Relaxed structures from a DFT study of the reaction O-SiMe2Cl* + H2O → O-SiMe2(OH)* + HCl (co-reactant's ligand exchange; following O-H* + SiMe2Cl2 → O-SiMe2Cl* + HCl; the grafted Si is bonded to one O of the surface) on α-cristobalite SiO2(101) with 4.9 single silanols per nm²

They can include metastable forms, forms that only their symmetry keeps from distorting, and reference structures, such as a clean host or a free molecule. Many lattices were held, and may come from another functional. Learned potentials proposed many of the starting structures, and made any amorphous part.

A slab (2 C, 1 Cl, 23 H, 65 O and 33 Si atoms), relaxed in r2SCAN+rVV10 with the first 40 atoms held:
124
Lattice="12.8567 0 0 -2.0524 12.6918 0 0 0 27.5" pbc="T T F"
H 7.08 2.814 6
H 3.353 5.987 6
H -0.375 9.16 6
H 8.755 12.333 6
H 1.73 0.184 6.474
H 10.859 3.357 6.474
H 7.132 6.53 6.474
H 3.405 9.703 6.474
O 5.86 1.102 7.332
O 2.133 4.275 7.332
O 11.262 7.448 7.332
O 7.535 10.621 7.332
Si 6.589 2.542 7.355
Si 2.862 5.715 7.355
Si -0.866 8.888 7.355
Si 8.264 12.061 7.355
Si 2.254 0.294 7.843
O 9.266 0.518 7.774
Si 11.383 3.467 7.843
O 5.539 3.691 7.774
Si 7.656 6.64 7.843
O 1.812 6.864 7.774
Si 3.929 9.813 7.843
O 10.942 10.037 7.774
O 0 2.816 7.898
O 9.129 5.989 7.898
O 5.402 9.162 7.898
O 1.675 12.335 7.898
Si 5.232 0.017 8.345
O 2.383 1.84 8.29
Si 1.505 3.19 8.345
O 11.512 5.013 8.29
Si 10.634 6.363 8.345
O 7.785 8.186 8.29
Si 6.907 9.536 8.345
O 4.058 11.358 8.29
O 7.806 2.577 8.414
O 4.078 5.75 8.414
O 0.351 8.923 8.414
O 9.48 12.096 8.414
Si 1.646 8.065 8.847
Si 10.778 11.24 8.845
Si 9.109 1.72 8.856
O 10.409 2.678 8.863
Si 5.377 4.89 8.852
O 6.678 5.851 8.868
O 2.957 9.012 8.871
O -0.771 12.189 8.868
O 5.265 0.655 9.83
O 1.554 3.854 9.81
O 10.675 7.018 9.819
O 6.905 10.124 9.852
O 5.191 4.295 10.345
O 1.396 7.481 10.333
O 10.546 10.667 10.335
O 8.96 1.149 10.359
O 0.199 2.103 11.203
O 9.25 5.323 11.205
Si 4.684 0.377 11.311
Si 0.925 3.548 11.255
Si 10.038 6.734 11.269
O 1.908 11.617 11.273
Si 6.341 9.944 11.354
O 5.541 8.535 11.462
O -0.136 4.708 11.622
O 3.612 1.532 11.688
O 9.018 7.921 11.66
O 5.358 11.162 11.713
Si 1.944 7.624 11.845
Si -1.712 10.836 11.827
Si 9.487 1.364 11.88
Si 5.71 4.469 11.869
O 3.418 6.967 11.937
O -0.241 10.18 11.897
O 10.965 0.744 12.095
O 7.196 3.877 12.063
O 9.614 2.935 12.247
Si 8.731 4.281 12.34
O 5.804 6.033 12.273
O 2.094 9.168 12.298
Si 1.272 10.562 12.317
O -1.568 12.387 12.254
O 5.862 0.448 12.405
Si 12.517 1.083 12.351
O 2.105 3.596 12.356
O 11.213 6.73 12.382
Si 4.916 7.374 12.38
O 7.574 9.967 12.403
Si 3.393 2.71 12.779
O 4.695 3.672 12.844
Si -0.347 5.842 12.757
O 0.944 6.822 12.839
Si 8.871 9.08 12.78
O 10.164 10.048 12.839
O 8.459 0.617 12.862
Si 5.129 12.307 12.856
O -0.105 1.78 13.808
O 8.892 4.993 13.801
O 1.334 11.233 13.778
O 4.933 7.917 13.926
H 0.813 1.78 14.127
O 2.954 2.125 14.227
H 9.78 4.957 14.184
O -0.691 5.141 14.186
H -0.377 4.238 14.317
H 8.602 7.474 14.313
O 8.672 8.435 14.261
O 4.843 11.706 14.308
H 4.507 7.356 14.582
H 3.494 1.482 14.711
H 5.496 11.116 14.76
H 5.892 9.109 14.911
H 1.908 8.577 15.341
H -1.024 9.898 15.289
H 7.242 9.648 15.351
Si 1.208 10.918 15.377
H 3.298 9.679 15.505
O 6.295 9.807 15.458
H -1.128 11.65 15.496
C 2.274 9.484 15.835
C -0.58 10.756 15.808
Cl 1.951 12.61 16.327
H 2.28 9.312 16.914
H -0.733 10.62 16.881

A slab (2 C, 1 Cl, 23 H, 65 O and 33 Si atoms), relaxed in r2SCAN+rVV10 with the first 40 atoms held:
124
Lattice="12.8567 0 0 -2.0524 12.6918 0 0 0 27.5" pbc="T T F"
H 7.08 2.814 6
H 3.353 5.987 6
H -0.375 9.16 6
H 8.755 12.333 6
H 1.73 0.184 6.474
H 10.859 3.357 6.474
H 7.132 6.53 6.474
H 3.405 9.703 6.474
O 5.86 1.102 7.332
O 2.133 4.275 7.332
O 11.262 7.448 7.332
O 7.535 10.621 7.332
Si 6.589 2.542 7.355
Si 2.862 5.715 7.355
Si -0.866 8.888 7.355
Si 8.264 12.061 7.355
Si 2.254 0.294 7.843
O 9.266 0.518 7.774
Si 11.383 3.467 7.843
O 5.539 3.691 7.774
Si 7.656 6.64 7.843
O 1.812 6.864 7.774
Si 3.929 9.813 7.843
O 10.942 10.037 7.774
O 0 2.816 7.898
O 9.129 5.989 7.898
O 5.402 9.162 7.898
O 1.675 12.335 7.898
Si 5.232 0.017 8.345
O 2.383 1.84 8.29
Si 1.505 3.19 8.345
O 11.512 5.013 8.29
Si 10.634 6.363 8.345
O 7.785 8.186 8.29
Si 6.907 9.536 8.345
O 4.058 11.358 8.29
O 7.806 2.577 8.414
O 4.078 5.75 8.414
O 0.351 8.923 8.414
O 9.48 12.096 8.414
Si 9.102 1.719 8.847
Si 5.383 4.893 8.849
Si 10.774 11.237 8.85
O 10.411 2.668 8.867
O 6.681 5.852 8.866
Si 1.65 8.065 8.851
O 2.954 9.021 8.868
O -0.773 12.189 8.87
O 5.267 0.661 9.83
O 10.698 7.024 9.813
O 6.933 10.169 9.83
O 1.515 3.779 9.851
O 8.862 1.142 10.332
O 5.223 4.303 10.345
O 1.459 7.476 10.344
O 10.537 10.649 10.334
O 9.358 5.27 11.197
O 1.827 11.668 11.243
Si 4.666 0.39 11.301
Si 0.942 3.557 11.342
Si 10.07 6.721 11.262
O 5.55 8.5 11.299
Si 6.334 9.915 11.305
O 0.206 2.127 11.46
O 8.997 7.868 11.628
O 3.643 1.577 11.707
O -0.073 4.759 11.698
O 5.329 11.113 11.689
Si 9.463 1.302 11.826
Si 5.79 4.516 11.849
Si 11.098 10.795 11.843
O 10.917 0.609 11.88
Si 2.001 7.666 11.858
O -0.273 10.157 11.916
O 7.266 3.899 12.046
O 3.468 7.022 12.031
O 9.647 2.858 12.23
O 5.881 6.077 12.235
O 2.123 9.233 12.245
Si 8.816 4.237 12.328
Si 1.239 10.581 12.281
O -1.629 12.338 12.297
O 5.837 0.402 12.415
Si 12.392 0.999 12.421
O 2.17 3.643 12.402
O 11.234 6.77 12.382
Si 4.994 7.422 12.376
O 7.532 9.915 12.392
O 8.44 0.574 12.839
Si 3.48 2.778 12.774
O 4.785 3.719 12.834
Si -0.31 5.925 12.802
Si 8.817 9.01 12.766
O 10.124 9.965 12.835
Si 5.121 12.259 12.811
O 0.974 6.912 12.857
O 1.318 11.256 13.748
O 9.011 4.928 13.795
O 5.054 8.007 13.885
O 12.259 1.466 13.952
H 9.909 4.886 14.156
H 5.903 8.317 14.22
O 8.504 8.314 14.202
O 4.934 11.544 14.249
O 3.157 2.223 14.279
O -0.662 5.307 14.257
H 8.718 7.377 14.281
H -0.032 2.124 14.394
H 3.716 1.551 14.694
H -0.037 4.67 14.654
H 4.386 11.978 14.912
H 1.808 2.98 15.066
O 0.916 3.298 15.333
H 3.107 9.358 15.335
Si 1.251 10.96 15.344
H 1.54 8.543 15.37
H -1.103 10.349 15.509
H -0.904 12.1 15.596
C 2.106 9.39 15.776
C -0.484 11.147 15.933
Cl 2.37 12.546 16.183
H 0.85 3.161 16.283
H 2.191 9.257 16.857
H -0.56 11.094 17.022

A slab (2 C, 22 H, 65 O and 33 Si atoms), relaxed in r2SCAN+rVV10 with the first 40 atoms held:
122
Lattice="12.8567 0 0 -2.0524 12.6918 0 0 0 27.5" pbc="T T F"
H 7.08 2.814 6
H 3.353 5.987 6
H -0.375 9.16 6
H 8.755 12.333 6
H 1.73 0.184 6.474
H 10.859 3.357 6.474
H 7.132 6.53 6.474
H 3.405 9.703 6.474
O 5.86 1.102 7.332
O 2.133 4.275 7.332
O 11.262 7.448 7.332
O 7.535 10.621 7.332
Si 6.589 2.542 7.355
Si 2.862 5.715 7.355
Si -0.866 8.888 7.355
Si 8.264 12.061 7.355
Si 2.254 0.294 7.843
O 9.266 0.518 7.774
Si 11.383 3.467 7.843
O 5.539 3.691 7.774
Si 7.656 6.64 7.843
O 1.812 6.864 7.774
Si 3.929 9.813 7.843
O 10.942 10.037 7.774
O 0 2.816 7.898
O 9.129 5.989 7.898
O 5.402 9.162 7.898
O 1.675 12.335 7.898
Si 5.232 0.017 8.345
O 2.383 1.84 8.29
Si 1.505 3.19 8.345
O 11.512 5.013 8.29
Si 10.634 6.363 8.345
O 7.785 8.186 8.29
Si 6.907 9.536 8.345
O 4.058 11.358 8.29
O 7.806 2.577 8.414
O 4.078 5.75 8.414
O 0.351 8.923 8.414
O 9.48 12.096 8.414
Si 10.772 11.236 8.848
Si 9.109 1.72 8.853
O 10.409 2.677 8.865
Si 5.378 4.893 8.855
O 6.681 5.849 8.865
Si 1.65 8.066 8.856
O 2.954 9.021 8.867
O -0.773 12.183 8.87
O 5.24 0.625 9.842
O 1.544 3.825 9.827
O 10.68 7.012 9.818
O 6.93 10.18 9.825
O 10.482 10.657 10.325
O 8.946 1.149 10.356
O 5.194 4.327 10.357
O 1.463 7.495 10.358
O 0.165 2.095 11.234
O 9.24 5.306 11.192
O 5.494 8.498 11.232
Si 4.614 0.39 11.312
Si 0.903 3.538 11.275
Si 10.013 6.728 11.252
Si 6.287 9.911 11.273
O 1.782 11.663 11.33
O -0.151 4.716 11.62
O 8.974 7.912 11.599
O 5.272 11.11 11.649
O 3.61 1.601 11.666
Si 11.048 10.798 11.832
Si 9.451 1.36 11.883
Si 5.688 4.529 11.888
Si 1.935 7.678 11.898
O -0.341 10.135 11.872
O 10.921 0.746 12.128
O 7.167 3.921 12.109
O 3.42 7.087 12.123
O 9.554 2.923 12.276
O 5.803 6.094 12.282
O 2.026 9.233 12.33
O -1.644 12.348 12.26
O 5.81 0.425 12.406
Si 12.482 1.064 12.373
O 2.057 3.582 12.405
Si 8.713 4.297 12.352
O 11.171 6.734 12.381
Si 4.963 7.469 12.374
O 7.457 9.917 12.39
Si 1.135 10.583 12.354
Si -0.374 5.859 12.748
O 8.404 0.576 12.83
Si 3.385 2.74 12.804
O 4.657 3.741 12.849
O 0.903 6.848 12.832
Si 8.761 9.03 12.752
O 10.048 10.009 12.835
Si 5.087 12.269 12.762
O -0.124 1.741 13.836
O 8.93 5.025 13.799
O 5.167 8.18 13.831
O 1.065 11.216 13.819
H 0.796 1.738 14.143
O 3.043 2.093 14.246
H 9.829 4.966 14.155
O -0.736 5.161 14.176
H 6.07 8.142 14.183
O 8.409 8.298 14.164
O 4.847 11.616 14.239
H 8.7 7.382 14.261
H 4.971 10.663 14.325
H -0.355 4.293 14.351
H 3.669 1.469 14.674
H 3.377 12.554 15.157
H 3.067 9.544 15.314
Si 1.469 11.437 15.393
O 4.526 0.06 15.457
H 1.605 0.167 15.979
C 2.296 9.897 16.005
H 1.564 9.089 16.1
H -0.837 11.149 16.192
C -0.053 11.9 16.326
H 2.756 10.044 16.986
H 0.151 11.991 17.396

A slab (2 C, 22 H, 65 O and 33 Si atoms), relaxed in r2SCAN+rVV10 with the first 40 atoms held:
122
Lattice="12.8567 0 0 -2.0524 12.6918 0 0 0 27.5" pbc="T T F"
H 7.08 2.814 6
H 3.353 5.987 6
H -0.375 9.16 6
H 8.755 12.333 6
H 1.73 0.184 6.474
H 10.859 3.357 6.474
H 7.132 6.53 6.474
H 3.405 9.703 6.474
O 5.86 1.102 7.332
O 2.133 4.275 7.332
O 11.262 7.448 7.332
O 7.535 10.621 7.332
Si 6.589 2.542 7.355
Si 2.862 5.715 7.355
Si -0.866 8.888 7.355
Si 8.264 12.061 7.355
Si 2.254 0.294 7.843
O 9.266 0.518 7.774
Si 11.383 3.467 7.843
O 5.539 3.691 7.774
Si 7.656 6.64 7.843
O 1.812 6.864 7.774
Si 3.929 9.813 7.843
O 10.942 10.037 7.774
O 0 2.816 7.898
O 9.129 5.989 7.898
O 5.402 9.162 7.898
O 1.675 12.335 7.898
Si 5.232 0.017 8.345
O 2.383 1.84 8.29
Si 1.505 3.19 8.345
O 11.512 5.013 8.29
Si 10.634 6.363 8.345
O 7.785 8.186 8.29
Si 6.907 9.536 8.345
O 4.058 11.358 8.29
O 7.806 2.577 8.414
O 4.078 5.75 8.414
O 0.351 8.923 8.414
O 9.48 12.096 8.414
Si 10.772 11.237 8.847
Si 9.11 1.72 8.853
O 10.409 2.678 8.866
Si 5.379 4.893 8.855
O 6.681 5.849 8.865
Si 1.65 8.065 8.856
O 2.954 9.021 8.867
O -0.773 12.184 8.87
O 5.242 0.629 9.84
O 1.541 3.826 9.827
O 10.678 7.013 9.818
O 6.928 10.178 9.826
O 10.483 10.655 10.324
O 8.948 1.147 10.356
O 5.196 4.325 10.357
O 1.465 7.493 10.357
O 0.165 2.097 11.24
O 9.244 5.303 11.192
O 5.5 8.495 11.239
Si 4.615 0.391 11.309
Si 0.903 3.541 11.277
Si 10.013 6.727 11.253
Si 6.289 9.909 11.277
O 1.789 11.66 11.32
O -0.151 4.718 11.627
O 8.972 7.909 11.602
O 3.607 1.598 11.667
O 5.272 11.105 11.658
Si 11.053 10.796 11.828
Si 9.456 1.355 11.882
Si 5.693 4.523 11.888
Si 1.94 7.676 11.897
O -0.335 10.133 11.868
O 10.926 0.742 12.129
O 7.172 3.915 12.108
O 3.423 7.083 12.124
O 9.559 2.918 12.274
O 5.806 6.088 12.283
O 2.033 9.232 12.325
Si 1.142 10.581 12.345
O -1.639 12.345 12.258
O 5.811 0.428 12.402
Si 12.486 1.062 12.376
O 2.061 3.586 12.403
Si 8.717 4.292 12.352
O 11.172 6.738 12.381
Si 4.966 7.463 12.377
O 7.461 9.919 12.393
O 8.407 0.572 12.829
Si 3.385 2.74 12.803
O 4.663 3.733 12.849
Si -0.372 5.865 12.75
O 0.906 6.852 12.833
Si 8.765 9.031 12.752
O 10.055 10.005 12.833
Si 5.085 12.272 12.763
O -0.118 1.73 13.841
O 8.935 5.016 13.8
O 5.172 8.167 13.838
O 1.075 11.218 13.808
H 0.805 1.738 14.142
O 3.037 2.095 14.244
H 9.836 4.962 14.151
O -0.738 5.179 14.183
H 6.074 8.126 14.189
O 8.416 8.305 14.169
O 4.832 11.63 14.243
H 8.717 7.393 14.273
H 4.997 10.686 14.35
H -0.334 4.326 14.38
H 3.658 1.47 14.678
H 3.355 12.57 15.164
H 3.067 9.572 15.356
Si 1.449 11.445 15.387
O 4.503 0.072 15.462
H 1.564 0.168 15.918
C 2.268 9.911 16.022
H 1.542 9.094 16.088
H -0.868 11.151 16.144
C -0.092 11.909 16.284
H 2.693 10.059 17.018
H 0.09 12.015 17.357

A slab (2 C, 22 H, 65 O and 33 Si atoms), relaxed in r2SCAN+rVV10 with the first 40 atoms held:
122
Lattice="12.8567 0 0 -2.0524 12.6918 0 0 0 27.5" pbc="T T F"
H 7.08 2.814 6
H 3.353 5.987 6
H -0.375 9.16 6
H 8.755 12.333 6
H 1.73 0.184 6.474
H 10.859 3.357 6.474
H 7.132 6.53 6.474
H 3.405 9.703 6.474
O 5.86 1.102 7.332
O 2.133 4.275 7.332
O 11.262 7.448 7.332
O 7.535 10.621 7.332
Si 6.589 2.542 7.355
Si 2.862 5.715 7.355
Si -0.866 8.888 7.355
Si 8.264 12.061 7.355
Si 2.254 0.294 7.843
O 9.266 0.518 7.774
Si 11.383 3.467 7.843
O 5.539 3.691 7.774
Si 7.656 6.64 7.843
O 1.812 6.864 7.774
Si 3.929 9.813 7.843
O 10.942 10.037 7.774
O 0 2.816 7.898
O 9.129 5.989 7.898
O 5.402 9.162 7.898
O 1.675 12.335 7.898
Si 5.232 0.017 8.345
O 2.383 1.84 8.29
Si 1.505 3.19 8.345
O 11.512 5.013 8.29
Si 10.634 6.363 8.345
O 7.785 8.186 8.29
Si 6.907 9.536 8.345
O 4.058 11.358 8.29
O 7.806 2.577 8.414
O 4.078 5.75 8.414
O 0.351 8.923 8.414
O 9.48 12.096 8.414
Si 9.102 1.72 8.847
Si 5.38 4.894 8.85
O 10.411 2.669 8.868
O 6.682 5.85 8.865
Si 1.652 8.066 8.852
O 2.954 9.022 8.867
Si 10.773 11.238 8.853
O -0.773 12.186 8.869
O 5.24 0.633 9.84
O 1.549 3.792 9.843
O 10.694 6.991 9.83
O 6.946 10.188 9.82
O 8.859 1.158 10.34
O 5.199 4.322 10.347
O 1.477 7.479 10.349
O 10.512 10.669 10.342
O 9.309 5.231 11.196
O 5.542 8.464 11.197
Si 4.636 0.392 11.319
O 0.19 2.086 11.32
Si 0.949 3.516 11.313
Si 10.05 6.669 11.268
Si 6.315 9.885 11.267
O 1.796 11.669 11.322
O -0.103 4.704 11.649
O 8.995 7.832 11.635
O 3.645 1.601 11.71
O 5.28 11.056 11.664
Si 9.443 1.294 11.841
O 10.911 0.64 11.903
Si 5.732 4.514 11.864
Si 1.992 7.679 11.871
O -0.31 10.144 11.902
Si 11.068 10.786 11.857
O 7.204 3.872 12.045
O 3.47 7.068 12.088
O 9.588 2.843 12.305
Si 8.745 4.222 12.338
O 5.872 6.078 12.259
Si 5.015 7.442 12.346
O 2.079 9.235 12.281
O -1.667 12.323 12.346
O 5.847 0.401 12.397
Si 12.415 1.018 12.37
O 2.109 3.581 12.434
O 11.203 6.665 12.407
O 7.493 9.878 12.374
Si 1.181 10.58 12.352
O 8.44 0.504 12.832
Si 3.442 2.746 12.85
O 4.708 3.76 12.843
Si -0.297 5.862 12.76
O 0.966 6.865 12.83
Si 8.784 8.984 12.756
O 10.081 9.946 12.832
Si 5.101 12.222 12.77
O 8.908 4.953 13.793
O 5.208 8.16 13.801
O 1.178 11.177 13.827
O 12.473 1.602 13.881
H 12.256 2.529 14.022
H 9.758 4.835 14.234
O -0.56 5.173 14.221
H 6.109 8.131 14.157
O 8.415 8.279 14.18
O 4.85 11.57 14.246
O 3.196 2.164 14.322
H 8.697 7.361 14.285
H 4.935 10.611 14.312
H 3.815 1.523 14.728
H 0.197 5.091 14.808
H 3.393 12.5 15.19
Si 1.39 11.547 15.409
O 4.558 0.076 15.484
H 1.533 0.384 15.488
H 2.933 9.652 15.798
H -0.981 11.456 16.024
C -0.192 12.212 16.074
H 1.276 9.226 16.219
C 2.018 10.029 16.266
H -0.088 12.525 17.117
H 2.234 10.225 17.32

A slab (2 C, 22 H, 65 O and 33 Si atoms), relaxed in r2SCAN+rVV10 with the first 40 atoms held:
122
Lattice="12.8567 0 0 -2.0524 12.6918 0 0 0 27.5" pbc="T T F"
H 7.08 2.814 6
H 3.353 5.987 6
H -0.375 9.16 6
H 8.755 12.333 6
H 1.73 0.184 6.474
H 10.859 3.357 6.474
H 7.132 6.53 6.474
H 3.405 9.703 6.474
O 5.86 1.102 7.332
O 2.133 4.275 7.332
O 11.262 7.448 7.332
O 7.535 10.621 7.332
Si 6.589 2.542 7.355
Si 2.862 5.715 7.355
Si -0.866 8.888 7.355
Si 8.264 12.061 7.355
Si 2.254 0.294 7.843
O 9.266 0.518 7.774
Si 11.383 3.467 7.843
O 5.539 3.691 7.774
Si 7.656 6.64 7.843
O 1.812 6.864 7.774
Si 3.929 9.813 7.843
O 10.942 10.037 7.774
O 0 2.816 7.898
O 9.129 5.989 7.898
O 5.402 9.162 7.898
O 1.675 12.335 7.898
Si 5.232 0.017 8.345
O 2.383 1.84 8.29
Si 1.505 3.19 8.345
O 11.512 5.013 8.29
Si 10.634 6.363 8.345
O 7.785 8.186 8.29
Si 6.907 9.536 8.345
O 4.058 11.358 8.29
O 7.806 2.577 8.414
O 4.078 5.75 8.414
O 0.351 8.923 8.414
O 9.48 12.096 8.414
Si 9.111 1.721 8.85
Si 10.773 11.237 8.846
O 10.409 2.679 8.865
Si 5.379 4.892 8.853
O 6.68 5.85 8.865
Si 1.651 8.065 8.856
O 2.954 9.022 8.868
O -0.772 12.184 8.871
O 5.24 0.63 9.841
O 1.543 3.835 9.823
O 10.677 7.016 9.817
O 6.916 10.174 9.831
O 5.2 4.299 10.346
O 10.488 10.654 10.323
O 8.959 1.141 10.35
O 1.469 7.489 10.356
O 0.174 2.111 11.24
O 9.224 5.33 11.198
Si 4.611 0.4 11.309
Si 0.906 3.557 11.275
Si 10.01 6.744 11.254
O 5.493 8.521 11.284
Si 6.287 9.93 11.295
O 1.793 11.668 11.334
O -0.149 4.733 11.622
O 8.982 7.937 11.604
O 3.599 1.606 11.662
O 5.29 11.143 11.679
Si 11.068 10.804 11.823
Si 9.479 1.37 11.868
Si 5.702 4.51 11.874
Si 1.951 7.675 11.893
O -0.325 10.133 11.863
O 10.942 0.746 12.128
O 7.178 3.898 12.106
O 3.429 7.069 12.119
O 9.587 2.937 12.238
O 5.821 6.08 12.232
O -1.615 12.356 12.238
Si 8.721 4.294 12.346
O 2.047 9.232 12.312
Si 1.152 10.576 12.349
O 5.806 0.451 12.404
Si 12.504 1.067 12.372
O 2.067 3.609 12.397
O 11.169 6.746 12.382
Si 4.973 7.445 12.389
O 7.471 9.947 12.401
Si -0.371 5.879 12.748
O 8.428 0.606 12.828
Si 3.383 2.75 12.799
O 4.669 3.735 12.844
O 0.908 6.863 12.831
Si 8.775 9.058 12.755
O 10.067 10.03 12.837
Si 5.093 12.322 12.767
O -0.098 1.72 13.843
O 8.939 4.993 13.805
O 1.078 11.194 13.82
O 5.173 8.066 13.879
H 0.829 1.743 14.133
H 9.844 4.942 14.149
O 3.023 2.108 14.238
O -0.739 5.193 14.181
H 6.081 8.065 14.21
O 8.427 8.341 14.177
H 8.765 7.446 14.31
O 4.797 11.742 14.266
H -0.299 4.364 14.403
H 3.632 1.47 14.675
H 5.43 11.133 14.657
H 3.326 12.635 15.152
H 3.202 9.68 15.36
Si 1.469 11.435 15.393
O 4.469 0.103 15.454
H 1.505 0.048 15.912
H 1.691 9.075 16.032
C 2.363 9.939 16.014
H -0.802 11.023 16.231
C -0.078 11.838 16.314
H 2.747 10.086 17.027
H 0.121 12.009 17.376

A slab (2 C, 22 H, 65 O and 33 Si atoms), relaxed in r2SCAN+rVV10 with the first 40 atoms held:
122
Lattice="12.8567 0 0 -2.0524 12.6918 0 0 0 27.5" pbc="T T F"
H 7.08 2.814 6
H 3.353 5.987 6
H -0.375 9.16 6
H 8.755 12.333 6
H 1.73 0.184 6.474
H 10.859 3.357 6.474
H 7.132 6.53 6.474
H 3.405 9.703 6.474
O 5.86 1.102 7.332
O 2.133 4.275 7.332
O 11.262 7.448 7.332
O 7.535 10.621 7.332
Si 6.589 2.542 7.355
Si 2.862 5.715 7.355
Si -0.866 8.888 7.355
Si 8.264 12.061 7.355
Si 2.254 0.294 7.843
O 9.266 0.518 7.774
Si 11.383 3.467 7.843
O 5.539 3.691 7.774
Si 7.656 6.64 7.843
O 1.812 6.864 7.774
Si 3.929 9.813 7.843
O 10.942 10.037 7.774
O 0 2.816 7.898
O 9.129 5.989 7.898
O 5.402 9.162 7.898
O 1.675 12.335 7.898
Si 5.232 0.017 8.345
O 2.383 1.84 8.29
Si 1.505 3.19 8.345
O 11.512 5.013 8.29
Si 10.634 6.363 8.345
O 7.785 8.186 8.29
Si 6.907 9.536 8.345
O 4.058 11.358 8.29
O 7.806 2.577 8.414
O 4.078 5.75 8.414
O 0.351 8.923 8.414
O 9.48 12.096 8.414
Si 9.11 1.721 8.85
Si 1.647 8.065 8.847
O 10.41 2.679 8.863
Si 5.379 4.893 8.854
O 6.68 5.85 8.866
O 2.954 9.016 8.871
Si 10.776 11.238 8.851
O -0.772 12.187 8.868
O 5.266 0.617 9.846
O 1.546 3.834 9.822
O 10.684 7.017 9.816
O 6.897 10.158 9.839
O 8.947 1.151 10.348
O 1.413 7.47 10.331
O 10.534 10.663 10.341
O 5.195 4.321 10.355
O 0.172 2.09 11.216
O 9.215 5.335 11.183
Si 10.01 6.744 11.249
Si 4.643 0.366 11.314
Si 0.9 3.535 11.264
O 5.486 8.523 11.334
Si 6.284 9.939 11.317
O 1.793 11.644 11.302
O 3.619 1.575 11.646
O -0.161 4.701 11.617
O 8.992 7.941 11.598
O 5.293 11.15 11.704
Si 9.452 1.382 11.87
Si 5.695 4.517 11.885
Si 1.921 7.628 11.854
Si 11.074 10.817 11.858
O 3.397 7 12.02
O -0.312 10.163 11.969
O 10.92 0.751 12.107
O 7.173 3.911 12.106
O 9.588 2.953 12.232
Si 8.717 4.305 12.338
O 5.799 6.082 12.284
O 2.05 9.18 12.288
Si 1.204 10.562 12.349
O -1.632 12.37 12.283
Si 12.473 1.078 12.364
O 2.064 3.58 12.386
O 11.169 6.727 12.379
Si 4.91 7.426 12.374
O 7.481 9.933 12.403
O 5.788 0.386 12.451
Si -0.386 5.842 12.745
O 8.394 0.654 12.828
Si 3.387 2.727 12.761
O 4.66 3.72 12.841
O 0.9 6.826 12.824
Si 8.781 9.046 12.767
O 10.067 10.029 12.849
Si 5.112 12.298 12.852
O -0.152 1.785 13.818
O 8.929 5.023 13.79
O 1.327 11.168 13.842
O 4.911 8.034 13.893
H 0.756 1.75 14.153
O 3.02 2.058 14.203
H 9.825 4.966 14.153
O -0.735 5.145 14.175
H 8.689 7.366 14.235
O 8.475 8.306 14.18
H -0.401 4.251 14.319
H 5.767 8.267 14.276
O 5.075 11.731 14.346
H 3.549 1.307 14.493
H 4.412 11.077 14.656
H 3.548 9.139 14.761
H 0.664 8.285 14.937
O 3.28 9.945 15.234
Si 1.72 10.482 15.3
H -0.493 9.446 15.593
C 0.544 9.102 15.656
H 2.511 12.583 16.286
C 1.724 11.86 16.527
H 0.763 12.382 16.545
H 0.705 8.69 16.656
H 1.925 11.494 17.538
